Calculated properties

The (010) surface of Zn5SeTe4 (Cm) (8.5 Å film) was studied in BEEF-vdW (remark: doubtful: it includes the strain energy of another functional's geometry), where its γ_surf equals 0.3 J m⁻².
The (110) surface of K2MnH6 (Fm-3m) (5.7 Å film) was studied in HSE06, where its γ_surf equals 0.2 J m⁻².
The (10-10) surface of EuHgPb (P63mc) (17.2 Å film) was studied in PET-OMat-S (machine-learned potential), where its γ_surf equals 0.6 J m⁻².
the V2GaC(11-20) surface (R-3m) (4.4 Å film) was studied in r2SCAN, where its γ_surf equals 2.5 J m⁻².
the Na2ThAs2(10-11) surface (P-3m1) (6.9 Å film) was studied in r²SCAN+SOC (remark: doubtful: it includes the strain energy of another functional's geometry), where its γ_surf equals 1.2 J m⁻².
Within SevenNet-l3i5 (machine-learned potential), the LaIrGeN(100) surface (P4/nmm) (6.0 Å film) is found to have a γ_surf of 1.2 J m⁻².
Within vdW-DF, the Ir4Ni(10-11) surface (R-3m) (7.0 Å film) (remark: doubtful: it includes the strain energy of another functional's geometry) is found to have a γ_surf of 2.8 J m⁻².
Within HSE03+SOC, the (001) surface of BiInSe3 (Pnma) (13.5 Å film) (remark: doubtful: it includes the strain energy of another functional's geometry) is found to have a γ_surf of 0.0 J m⁻².